{"formula": "hydrogen–vacancy complex (one H in V_O) in amorphous InGaZnO4 quenched at a rate of 270 K ps⁻¹", "case": "total charge -1, r(H–Ga)₁ = 1.68 Å, r(H–Ga)₂ = 1.85 Å, r(H···O) = 2.33 Å to the nearest O", "xc": "DFT-r2SCAN", "remark": "a learned potential made the glass; this method's wavenumbers just missed their lab check", "frequency of the highest harmonic H mode [cm⁻¹]": 1522, "Bader charge of the hydrogen atom [e]": -0.47}
{"formula": "amorphous In-Ga-Zn oxide (In:Ga:Zn = 1:3:2)", "case": "O atom (neighbours Ga at 1.88 Å (which has 5 O), Ga at 1.92 Å (5 O), Ga at 1.93 Å (5 O), In at 2.39 Å (6 O)), defect-free, quenched sample 8, 1 eV broadening, energy scale calibrated to ZnO's measured peak", "xc": "LAK with a full core hole on r²SCAN geometries", "remark": "such values missed their lab check; a learned potential made the glass", "oxygen K-edge XAS onset (0.25 Mb cross-section threshold) [eV]": 532.69, "O K-edge absorption centroid position in the 528–548 eV window [eV]": 539.52, "location of the 1st of 3 maxima in the O K-edge absorption cross-section [eV]": 534.4, "O K-edge photoabsorption peak location (no. 2 of 3) [eV]": 538.1, "energy of the 3rd of 3 peaks in the O K-edge XAS spectrum [eV]": 543.5}
{"formula": "gas-phase dissociation MnCp(CO)(NCMe)⁺ → MnCp(CO) + MeCN⁺", "case": "NCMe: acetonitrile", "xc": "ωB97M-V//ωB97X-D3(BJ)", "remark": "not checked against measurements; a ground state's spin is unsure", "energy change on dissociation at 0 K [eV]": 7.30}
{"formula": "one Hf atom on free-standing monolayer 1T-HfSe2 with one Se vacancy in the upper face", "case": "where it lands from above", "xc": "r²SCAN+rVV10", "QB(Hf) [e]": 0.75, "Hirshfeld magnetic moment of Hf [μ_B]": 0.00, "total magnetisation [μ_B]": 0.0, "shortest Hf–Se distance d_min [Å]": 2.57, "shortest Hf-Hf distance [Å]": 2.93}
{"formula": "wurtzite AlN", "sg": "P63mc", "case": "Hf on Al's site next to interstitial H, charge -1, spin 1/2, about C1 symmetry, nucleus: Hf with 1 H at 1.86 Å and 4 N at 2.03 to 2.15 Å, part of the defect and with the most spin", "xc": "r²SCAN on HSE06 geometries", "remark": "hardly checked against measurements for such a metal; the orbital term is left out, and may be large; the isotropic part lacks core polarization", "isotropic hyperfine coupling constant of ¹⁷⁷Hf [MHz]": 117, "axial part (A∥ − A_iso)/2 of the ¹⁷⁷Hf hyperfine tensor [MHz]": 22.9}
{"formula": "pre-reaction complex of the gas-phase oxidative addition Mo(CO)5 + H2S → MoH(SH)(CO)5", "case": "S = 0", "xc": "ωB97X-D3(BJ)", "length of the S–H bond that is cleaved in the reaction [Å]": 1.34, "Mayer bond order of the S–H bond broken in the reaction": 0.95, "separation of the molybdenum and sulfur atoms between which the reaction forms a bond [Å]": 2.55, "Mo-S MBO (bond formed on reaction)": 0.54, "separation of the molybdenum and hydrogen atoms between which the reaction forms a bond [Å]": 3.21, "Mo-H MBO (bond formed on reaction)": 0.00}
{"formula": "wurtzite InN", "sg": "P63mc", "case": "C on In's site, charge +1, C relaxed off the site", "xc": "HSE06 (partly with r²SCAN force constants) + T-matrix", "remark": "not checked against measurements; the defect's scattering is probably a little low; a charged defect's resonance can depend on the cell's size; from a small supercell, whose images affect the defect strongly; rough, as an atom is too loosely held to be harmonic", "lowest-lying phonon scattering resonance frequency, phase-shift derived, sharp or broad [THz]": 0.94}
{"formula": "bare Al(111) slab", "case": "surface Al atom (bonded to 9 Al, and to Co of the adsorbate; 0.1 Å above the adsorbate-free surface's top heavy atom) beside the adsorbed product of the step CoCp2 → Co(C5H5)* + C5H5*, adsorption density 0.91 nm⁻²", "xc": "r²SCAN ΔSCF on r²SCAN+rVV10 geometries", "remark": "its lab check passed, but had no case like this; the product may have lower forms", "EB(Al 2p3/2) (EF = 0, calibrated to one experimental line) [eV]": 72.80, "Al 2p3/2 binding energy shift relative to the substrate peak [eV]": 0.15, "Al 2p3/2 BE shift from the substrate line (initial-state part only) [eV]": 0.19, "Al 2p3/2 final-state shift vs. the substrate line [eV]": -0.04}
{"formula": "otherwise hydrogen-saturated 2×1 silicon (001) surface", "case": "band of the Si-Cl stretch of Cl bonded to Si (2 modes per cell) at the reacting site after the step SiH2Cl2(g) → SiH2Cl* + Cl* (at the two atoms of one dimer (bare Si and bare Si)), simulation cell of 2.4 nm²", "xc": "DFT-PBEsol", "remark": "not checked against measurements; the product may have lower forms; rough, from few k-points", "sum of the two in-plane components of the infrared intensity per cell [km/mol]": 63}
{"formula": "tetragonal polymorph of HfO2 (P42/nmc) with 6.25% of its cation sites taken by La and 6.25% by P", "case": "zero external stress, random alloy modelled by one Hf28La2P2O64 SQS", "xc": "r²SCAN+rVV10", "remark": "the tetragonal cell is distorted, and is tetragonal only on average", "ρ [g cm⁻³]": 9.780}
{"formula": "SiH2Cl* on Mo3Si(110) (Si-terminated) with 5.9 I per nm² pre-adsorbed", "case": "A = 1.35 nm²", "xc": "r²SCAN+rVV10//rev-vdW-DF2", "remark": "the same calculation in rev-vdW-DF2 missed its lab check on clean surfaces", "formation energy w.r.t. SiH4(g) + HCl(g) + H2(g) [eV]": -0.35, "coverage-induced change in adsorption energy from the clean surface (positive if weaker) [eV]": 1.67}
{"formula": "diffusion of the pair of substitutional P and a vacancy on Al sites in bulk CsCl-type RhAl", "xc": "DFT-PBEsol", "remark": "not checked against measurements", "Em [eV]": 2.34}